DFT results

According to r2SCAN, AsPd5Pt (space group P4/mmm) (+1.5% biaxial strain in the (001) plane) has a density of states within about 0.2 eV of the Fermi energy of 0.634 states/eV per atom, a strain energy per atom of 4.396 meV/atom and a ⟨σ∥⟩ (tension positive) of 2.949 GPa. At the PBEsol+SOC level, CdFe3 (space group Pm-3n) shows a density of states within about 0.2 eV of the Fermi energy of 1.094 states/eV per atom, a largest atomic spin magnetic moment of 2.554 Bohr magnetons and a largest orbital moment magnitude on any atom of 0.064 Bohr magnetons. At the AM05 level, AlAs2In3N2 (space group Cm) shows a density of states within about 0.2 eV of the Fermi energy of 0.053 states/eV per atom. At the r2SCAN level, Cl (space group I4/mmm) shows a density of states within about 0.2 eV of the Fermi energy of 0.407 states/eV per atom and a mean Fermi velocity ⟨vF⟩ of 12.17 10⁵ m/s.